HSE predicts that K₆Br₅Cl in C2/m has a calculated band gap of 5.76 eV. r2SCAN+rVV10 predicts that KNa2AcI6 in R3 has an electrons per atom (filled shells, K 3p) of 6.0, a band centre from the valence band top (filled shells, K 3p) of -12.38 eV, an electrons per atom (filled shells, Ac 6d) of 1.7, an electrons per atom (filled shells, Ac 5f) of 0.5, a band centre from the valence band top (filled shells, Ac 5f) of -1.55 eV and an electrons per atom (filled shells, I 5p) of 5.5. r²SCAN predicts that Zr₅Co₄ in C2/m has an elastic constant (C44) of 19.8 GPa, an elastic constant (C55) of 34.7 GPa, an elastic constant (C66) of 43.9 GPa, an elastic constant (C15) of -4.1 GPa, an elastic constant (C25) of 1.7 GPa and an elastic constant (C35) of -14.4 GPa. r2SCAN+rVV10 predicts that C34H20CaO8 in P-1 has a density of 1.22 g/cm³. r2SCAN+U gives InRhPuO₆ in P3̄1c a mean Bader charge (In) of 2.05 e, a mean Bader charge (Rh) of 1.48 e, a mean Bader charge (Pu) of 2.62 e and a mean Bader charge (O) of -1.02 e. r2SCAN+rVV10 gives Ag2AuGeSe4 in I-4 a colour CIELAB (L*) of 53, a colour CIELAB (a*) of 6, a colour CIELAB (b*) of -3 and a colour CIELAB (C*) of 7. r²SCAN predicts that RuPt₇ in Fm3̄m has a mean Bader basin volume (Ru) of 13.4 Å³ and a mean Bader basin volume (Pt) of 15.4 Å³. r2SCAN+rVV10 gives RbPdSe in C2/m a states at the Fermi level of 0.25 per eV per atom. r2SCAN+rVV10 gives Zn2In2Se5 in R3m a mean Bader charge (Zn) of 0.82 e, a mean Bader charge (In) of 1.17 e and a mean Bader charge (Se) of -0.80 e. r²SCAN gives Ag₉InAl₂ in P4/mmm an electrons per atom (filled shells, Al 3p) of 2.6 and a band centre from the Fermi level (filled shells, Al 3p) of -3.50 eV. r²SCAN gives Y₃O₄Cl in Cmcm a mean Bader basin volume (Y) of 13.5 Å³, a mean Bader basin volume (O) of 15.9 Å³ and a mean Bader basin volume (Cl) of 31.5 Å³. r²SCAN predicts that K2Cd2Ge2O7 in P-31m has a distance to the next valence band of 0.12 eV. r2SCAN+rVV10 gives Cs₂HgGeTe₄ in I4̄2m an energy above hull of 1 meV/atom, a cohesive energy of 2.71 eV/atom, a density of 5.76 g/cm³ and a formation energy with spin-orbit coupling of -0.665 eV/atom. r²SCAN gives Ag₂PO₃F in C2/c a mean electron effective mass of 0.49 electron masses. r²SCAN predicts that Ru2VIn in P4/mmm has a mean Bader charge (Ru) of -0.84 e, a mean Bader charge (V) of 1.22 e and a mean Bader charge (In) of 0.47 e. r²SCAN gives FeCuZn in I4mm a magnetisation of 0.86 T and a spin polarisation at Fermi level of -34 %.